{"compound": "α-cristobalite SiO2(101) surface with 4.9 single silanol groups per nm²", "system": "band of the C-C stretch of CH bonded to two C and Mg (the lower in wavenumber of 2 such; one mode per cell) at the reacting site after the step O-SiMe3* + MgCp2 → O-Mg(C5H5)* + Si(C5H5)Me3 (earlier: SiMe3(NMe2) binds at O-H and loses NMe2 as HNMe2), simulation cell of 1.6 nm²", "method": "PBEsol", "remark": "not checked against measurements; the product may have lower forms", "surface-normal component of the infrared intensity per cell [km/mol]": 0.3}
{"compound": "the reaction CF* → C* + F* on Ir(100)", "method": "rev-vdW-DF2", "remark": "not checked against measurements", "ΔE of reaction with adsorbates at infinite separation [eV]": 0.00}
{"compound": "HCOOH* → CHOH* + O* on Ru(10-15) at a p-cymene precoverage of 0.6 nm⁻²", "system": "1.69 nm² cell, cymene: p-cymene", "method": "harmonic transition-state theory on optB88-vdW//rev-vdW-DF2", "remark": "the same calculation in rev-vdW-DF2 missed its lab check on clean surfaces' barriers; the barrier may be far too high, as the path may not begin at the reactant's lowest pose; the search may have missed a lower arrangement of the layer", "log10 kb (s⁻¹ per site, unit coverages) at 300 °C": -0.6}
{"compound": "clean Cu2O(111)", "system": "surface O atom (bonded to 3 Cu, and to Al of the adsorbate; 0.4 Å below the adsorbate-free surface's top heavy atom) beside reacted AlEt3 (split into C4H10Al (on Cu and O) and C2H5O (with O from the slab, with no bond to the surface)), 0.81 nm⁻² coverage", "method": "HSE06 ΔSCF on r²SCAN+rVV10 geometries", "remark": "its lab check passed, but had no case like this; another termination may be more stable; the surface is metastable, as it has a lower form; other products may be lower", "O 1s BE (vs. E_vac of the adsorbate-free surface, one-point calibration to experiment) [eV]": 536.15, "binding energy offset of the oxygen 1s photoemission peak from the substrate's own peak [eV]": 0.48}
{"compound": "subsurface F interstitial in RhAl(110) (Al/Rh termination)", "system": "fluorine overlayer of 10.6 atoms/nm² (8 per cell), most loosely bound atom at its most stable interstitial site 2.15–4.3 Å deep, others left adsorbed", "method": "rev-vdW-DF2", "remark": "the layer reconstructs the surface, and other reconstructions may be lower; metastable, as a structure with a displaced host atom lies over 1 eV lower", "smallest of the three fluorine vibration frequencies in the rigid-lattice approximation [cm^-1]": 220, "second lowest of the three F normal-mode frequencies in a rigid host [cm^-1]": 246, "vibrational wavenumber of F in the frozen host (highest of its three modes) [cm^-1]": 473}
{"compound": "periclase (MgO)", "system": "N–vacancy complex (N_O–V_O), charge +2, spin 1/2, about C2 symmetry, nucleus: O with 6 Mg at 2.09 to 2.12 Å, 3.03 Å from the atom with the most spin, mean of 2 alike", "method": "HSE06", "isotropic ¹⁷O HFCC [MHz]": -2.71, "anisotropic ¹⁷O hyperfine coupling constant b (A∥ = a + 2b) [MHz]": -2.74, "e²qQ/h for ¹⁷O [MHz]": -0.20, "quadrupolar asymmetry parameter ηQ": 0.49, "Voronoi spin population of the atom [electrons]": 0.014, "site-projected net spin of p character (PAW sphere) [electrons]": 0.013}
{"compound": "t-phase HfO2 (space group P42/nmc) with 3.12 cation% Ba and 3.12 cation% Mo", "system": "fully relaxed Hf30BaMoO64 supercell, one special quasi-random structure", "method": "PBEsol", "remark": "not checked against measurements", "theoretical band gap Eg (counting any defect levels) [eV]": 2.29}
{"compound": "gaseous Fe(CO)3(PF3)", "system": "name: tricarbonyl(trifluorophosphine)iron", "method": "binary-encounter-Bethe (BEB) theory on G0W0 levels//ωB97X-D3(BJ)", "remark": "not checked against measurements; a ground state's spin is unsure", "kiz (Maxwellian, Te = 2 eV) [m³/s]": 4.4e-16, "kiz (Maxwellian, Te = 3 eV) [m³/s]": 2.9e-15, "kiz (Maxwellian, Te = 5 eV) [m³/s]": 1.8e-14, "kiz (Maxwellian, Te = 10 eV) [m³/s]": 1e-13}
{"compound": "HfF4 surface with (100) orientation", "system": "ligand transfer F* + AlCl2(CH3) → Cl* + AlFCl(CH3), which hands Cl to a top Hf atom (originally bonded to 6 F), cell area 1.52 nm²", "method": "transition-state theory on rev-vdW-DF2//r²SCAN+rVV10", "remark": "r2SCAN+rVV10 missed its lab check on barriers; the products lie above the transition state", "log10 of the first-order rate constant for the step from the initial state, in s⁻¹, at 150 °C": 10.8, "log10 of the first-order rate constant for the step from the initial state, in s⁻¹, at 250 °C": 11.1, "log10 of the first-order rate constant for the step from the initial state, in s⁻¹, at 350 °C": 11.2}
{"compound": "amorphous indium zinc oxide with an atomic In:Zn ratio of 2:1", "system": "In atom (with a share of the trapped electrons; neighbours O at 2.09, 2.15, 2.21 and 2.34 Å; nearest metal Zn at 2.93 Å; 2.01 Å from the defect) at an O vacancy (charge 0; the missing O was bonded to 4 In; nearest metals In at 2.0 Å, In at 2.0 Å, In at 2.5 Å, In at 2.6 Å and In at 3.3 Å)", "method": "r²SCAN ΔSCF", "remark": "not checked against measurements; a learned potential made the glass; it may ionize in a larger cell; includes a lasting rearrangement of the glass", "In 3d binding energy relative to the average for indium in the defect-free film [eV]": -0.70}
{"compound": "4H-SiC(11-20) surface covered with H atoms", "system": "reaction CH4(g) + H* → CH3* + H2(g) (exchange with a surface group; the two bonds swap partners) at a surface Si atom, simulation cell of area 1.07 nm²", "method": "transition-state theory on HSE06-D3(BJ)//r²SCAN+rVV10", "remark": "not checked against measurements", "log10(r/s⁻¹) per free site from the gas at 1 Torr and 1100 °C": -8.2, "log10(r/s⁻¹) per free site from the gas at 1 Torr and 1350 °C": -6.3, "log10(r/s⁻¹) per free site from the gas at 1 Torr and 1600 °C": -4.8}
{"compound": "β-Ga2O3", "space_group": "C2/m", "system": "Be on Ga's site next to a vacancy of O, charge -1, at a 6-fold site of Ga and a 3-fold site of O, C1 but nearly Cs symmetry, local vibrational mode: the 2nd highest of 2", "method": "HSE06 at r²SCAN's lattice", "remark": "its lab check passed, but had no case like this", "wave number within the harmonic approximation [cm^-1]": 883}
{"compound": "reaction Ti(N(CH3)2)Cl* → Ti(N(CH3)2)* + Cl* on Si/Ti-terminated C54-TiSi2(131) (axes a < b < c)", "method": "harmonic transition-state theory on optB88-vdW//rev-vdW-DF2", "remark": "the same calculation in rev-vdW-DF2 missed its lab check on barriers; the saddle has no imaginary mode on a rigid slab", "log₁₀ of the forward rate constant kf (s⁻¹) at 200 °C": -1.2, "log₁₀ of the forward rate constant kf (s⁻¹) at 300 °C": 1.2, "log₁₀ of the forward rate constant kf (s⁻¹) at 400 °C": 2.9, "log10 kb (s⁻¹ per site, unit coverages) at 300 °C": 10.0}
{"compound": "bare α-Al2O3(1-102)", "system": "ordered monolayer of the alcohol C4H10O (R-OH → RO* + H*, R = butyl, H* on a surface anion), 2.74 molecules per nm², 2 per cell", "method": "r²SCAN+rVV10 on rev-vdW-DF2 geometries", "remark": "not checked against measurements; protons moved, so the layer isn't quite the equation's product", "monolayer formation energy per molecule from the uncoated substrate and the vapor (negative values favorable) [eV]": -2.21}
{"compound": "NV2", "space_group": "P-31m", "system": "B in an interstitial position (B_i), stablest site, B surrounded by 6 V and 1 N atoms, host N shifted off lattice sites, B extracted from B2H6 with H2 evolved", "method": "r²SCAN", "remark": "not checked against measurements; the lowest interstitial has a host atom off its site, which may take a high barrier to reach; in the undisturbed crystal it would dissolve less, bind to vacancies more strongly and perhaps move faster", "E_sol (no ZPE) [eV]": 0.75, "heat of solution with zero-point correction [eV]": 0.44}
{"compound": "polar orthorhombic (Pca21) HfO2 with Gd on 6.25% of the cation sites and compensating vacancies on 1.56% of the O sites", "system": "(111) film at +2% biaxial strain, one quasi-random Hf30Gd2O63 cell, lowest unconstrained path found for polarization reversal in 32 formula units", "method": "LDA", "remark": "not checked against measurements", "polarization switching barrier [meV per formula unit]": 29.6}
{"compound": "I loss from SiI3OCH3* to give SiI2OCH3* and I* on the Si-terminated (10-12) facet of NbSi2 already carrying 11.7 O adatoms per nm²", "system": "A = 1.53 nm²", "method": "harmonic transition-state theory on rev-vdW-DF2", "remark": "this method missed its lab check on clean surfaces' barriers; the layer has a lower arrangement that the search missed; the surface itself rearranges; the layer rearranges into a higher form than its reference, and a lower one may exist; may include a further rebuilding of the surface; any barrier to entering the layer is left out", "log10 of the reactive sticking probability at 300 °C, assuming no blocking by the layer": -5.2}
{"compound": "wurtzite AlN", "space_group": "P63mc", "system": "B on Al's site next to Ge on Al's site, charge 0, spin 1/2, about C1 symmetry", "method": "PBEsol on HSE06 geometries", "remark": "this charge is never the stable one", "integrated spin density summed over all Al sites [electrons]": 0.17, "integrated spin density summed over all B sites [electrons]": 0.02, "integrated spin density summed over all Ge sites [electrons]": 0.26, "integrated spin density summed over all N sites [electrons]": 0.55}
{"compound": "cubic AsB", "system": "Ba-on-B substitution (Ba_B)", "method": "HSE06", "remark": "not converged with the cell's size; not checked against measurements", "(+/0) charge transition level above the VBM [eV]": 0.42, "donor ionization energy (+/0) [eV]": 1.41}
{"compound": "amorphous In-Ga oxide (In:Ga = 1:1)", "system": "Ga atom (bonded to 5 O; 3.83 Å from the defect) at an O vacancy (charge 0; the missing O was bonded to 2 In and 2 Ga; nearest metals In at 2.0 Å, Ga at 2.0 Å, Ga at 2.4 Å, In at 2.9 Å and In at 3.4 Å)", "method": "LAK on r²SCAN geometries", "remark": "such values missed their lab check; a learned potential made the glass", "C_Q(⁷¹Ga) [MHz]": 10.7}
{"compound": "monoclinic HfO2", "system": "La–Ta complex (La_Hf–Ta_Hf), charge +1, spin 1/2, about C1 symmetry, nucleus: Ta with 7 O at 1.89 to 2.23 Å, part of the defect, 3.91 Å from the atom with the most spin", "method": "DD-PBE0 on HSE06 geometries", "remark": "transition-metal guests' couplings missed their lab check; the isotropic part lacks core polarization", "A_dip(¹⁸¹Ta) (A∥ = A_iso + 2A_dip) [MHz]": 0.09}
{"compound": "Sc-doped tetragonal (P42/nmc) Hf0.5Zr0.5O2 with Sc on 12.5% of cation sites and compensating vacancies on 3.12% of O sites", "system": "polar-phase (111) in-plane lattice, ε∥ = -2%, this phase in its lowest-energy epitaxial orientation, single quasirandom Hf14Zr14Sc4O62 supercell", "method": "HSE06 on r²SCAN+rVV10 geometries", "remark": "the same calculation in r2SCAN+rVV10 missed its lab check; the polar phase is strongly distorted", "energy relative to the polar orthorhombic Pca2_1 film [meV per formula unit]": -5.1}
{"compound": "non-crystalline HfSiO4", "system": "reaction Si-O + HCl → Si-Cl + H-O of one molecule with one Si-O bond, unperturbed glass, typical 1.65 Å Si–O bond, attacked Si bonded to 4 O, the O that leaves bonded to 1 Si and 2 Hf at 95° and 127° to the bond", "method": "r²SCAN+rVV10", "remark": "a learned potential made the glass", "Bader charge on the attacked Si atom [e]": 3.23, "net atomic charge of the leaving O from Bader analysis [e]": -1.50}
{"compound": "reaction O2* → 2 O* on Al-terminated D023-ZrAl3(110)", "method": "RPBE//rev-vdW-DF2", "remark": "it probably has a faster way to split; no saddle, as the path falls straight to the products; a reactant or product has no intact minimum", "energy of the highest point on the proposed path relative to the gas-phase reactant [eV]": -2.61}
{"compound": "hexagonal La2O3", "space_group": "P-3m1", "system": "Al on La's site next to Ge on La's site, charge 0, spin 1/2, about C1 symmetry, nucleus: La with 7 O at 2.34 to 2.76 Å, 3.8 Å from the atom with the most spin, mean of 2 alike", "method": "PBEsol on HSE06 geometries", "remark": "this charge is never the stable one", "Voronoi spin population of the atom [electrons]": 0.007}
{"compound": "amorphous In-Ga-Zn oxide (In:Ga:Zn = 3:1:1)", "system": "O atom (neighbours Ga at 1.81 Å (which has 4 O), Zn at 1.99 Å (4 O), In at 2.17 Å (5 O); 2.47 Å from the defect) at an O vacancy (charge +2; the missing O was bonded to 2 In, 1 Ga and 1 Zn; nearest metals Zn at 2.3 Å, In at 2.5 Å, In at 2.7 Å, Ga at 2.9 Å and In at 3.1 Å)", "method": "LAK with a full core hole on r²SCAN geometries", "remark": "such values missed their lab check; a learned potential made the glass", "O K-edge absorption onset shift relative to the same atom without the defect [eV]": -0.15, "change in oxygen K-edge X-ray absorption centroid energy from that of the same atom without the defect [eV]": -0.12}
{"compound": "initially bare Cu(111), then modified (added N: 1.5 per nm²)", "system": "recoil ejection of N from the surface, kick along the outward normal to the N atom, which has 3 N-Cu bonds to the surface and is outermost, 0.66 nm² cell at 0 K", "method": "RPBE on r²SCAN geometries", "remark": "the same calculation in r2SCAN missed its lab check on differences between elements' cohesive energies", "ΔE for removal of neutral N to infinity (all atoms frozen) [eV]": 3.26}
{"compound": "bare TiN(100)", "system": "O atom (bonded to C and Si, and to Ti of the surface; O-C 1.41 Å, O-Si 1.83 Å, O-surface Ti 2.07 Å; one of 2 alike) of intact adsorbed Si(nPr)(OMe)3, coverage 0.56 per nm²", "method": "PBEsol ΔSCF on r²SCAN+rVV10 geometries", "remark": "not checked against measurements; the hole is probably overscreened in this small cell", "core-level O 1s binding-energy shift (relative to O bonded to C and Si in gaseous Si(nPr)(OMe)3, after adding the adsorbate-free surface's work function) [eV]": -2.28}
{"compound": "gaseous AlH(CF3)", "system": "name: hydrido(trifluoromethyl)aluminium", "method": "binary-encounter-Bethe (BEB) theory on Hartree-Fock orbitals with an ωB97M-V threshold", "remark": "this method missed its lab check", "maximum total electron-impact ionization cross section [Å²]": 7.42}
{"compound": "rhombohedral BaO3Ti", "system": "Nb-on-Ba substitution (Nb_Ba), chemical potentials referenced to the elemental phases", "method": "r²SCAN with HSE06 band edges", "remark": "not checked against measurements", "formation energy for EF in the middle of the band gap [eV]": 1.38, "lowest-formation-energy charge state at midgap [e]": 3}
{"compound": "W(CH3)Br4* → WBr4* + CH3* on W(110)", "method": "r²SCAN+rVV10//rev-vdW-DF2", "remark": "the same calculation in rev-vdW-DF2 missed its lab check; the saddle has no imaginary mode on a rigid slab; further bonds break past the saddle", "activation barrier relative to the adsorbed reactant [eV]": 0.00}
{"compound": "Si(100)-(2×1), with one OH and one H on each dimer, and every OH on the same side of the row", "system": "surface Si atom (bonded to O and 2 Si, and to Br of the adsorbate; 1.5 Å below the adsorbate-free surface's top heavy atom) beside reacted Br2 (split into 2 × Br (on Si)), coverage 0.85 per nm²", "method": "r²SCAN+rVV10", "remark": "the surface is metastable, as it has a lower form; other products may be lower", "Si-O bond distance [Å]": 1.65, "minimum Si–Si bond length [Å]": 2.33, "maximum Si–Si bond length [Å]": 2.35, "silicon–bromine bond distance to the adsorbate [Å]": 2.25}